First-principles data

Calculations on Heusler TiCo$_2$Si (without spin polarization) with DFT-r2SCAN yield an atomic volume of 11.4 Å³ per atom. Calculations on Mg3Ag2Sn3 in Imm2 with DFT-r2SCAN yield an atomic volume of 23.8 Å³ per atom. Calculations on Ba2Ca7B18S36 in P-3 with DFT-HSE06 yield an atomic volume of 21.8 Å³ per atom. With DFT-r2SCAN, we obtain for rhombohedral CuLi$_3$O$_2$ in R$\bar{3}$m an atomic volume of 9.2 Å³ per atom. Calculations on orthorhombic ZnNi$_3$N in Cmcm with DFT-r2SCAN yield an atomic volume of 10.2 Å³ per atom. Calculations on orthorhombic RuBr$_2$F in Immm with optB86b-vdW yield an atomic volume of 21.7 Å³ per atom. Calculations on rhombohedral Hf$_2$CrInSe$_6$ in R$\bar{3}$ with DFT-r2SCAN yield an atomic volume of 28.9 Å³ per atom. With DFT-r2SCAN, we obtain for hexagonal Ga$_3$NiLu$_3$Ge$_2$ in P$\bar{6}$2m an atomic volume of 18.1 Å³ per atom.